Simulation summary

indium gallium aluminum phosphide InGaAlP₃ (space group P3m1, trigonal) | PET-OMat-S (machine-learned potential) | volume: 22.6 Å³ per atom